Calculated properties

CaTiO3 [R3c] / RPA@r2SCAN / heat of formation: -3.37 eV atom⁻¹ [experimental value: CaTiO3 (perovskite, Pnma): formation enthalpy = -1658.5 kJ/mol (298 K)]
C1 Ca1 N1 Ni1 [#129] / LDA (remark: doubtful: it includes the strain energy of another functional's geometry) / heat of formation: -0.70 eV atom⁻¹
Cd3 Hg3 S2 Se4 [#1] / MACE-MPA-0 (machine-learned potential) / heat of formation: -0.41 eV atom⁻¹
Ag1 Mg1 Si2 Sr1 [#119] / r2SCAN+D3(BJ)-ATM / heat of formation: -0.40 eV atom⁻¹
Ba1 Cd2 O2 S2 Sr1 [#156] / MACE-MPA-0 (machine-learned potential) / heat of formation: -1.73 eV atom⁻¹
C1 Ga2 S1 [#122] / r²SCAN / heat of formation: -0.31 eV atom⁻¹
Mo3 Se2 Sn1 Te6 [#156] / BEEF-vdW / heat of formation: -0.20 eV atom⁻¹
Al2 Cu1 Ni1 Ru1 [#107] / LAK (remark: doubtful: it includes the strain energy of another functional's geometry) / heat of formation: -0.49 eV atom⁻¹
GaAl2N3 [Imm2] / r²SCAN / heat of formation: -1.29 eV atom⁻¹
Ca4MgS5 [Immm] / HSE06 / heat of formation: -2.15 eV atom⁻¹
Fe1 Na1 O3 [#148] / PBEsol / heat of formation: -1.40 eV atom⁻¹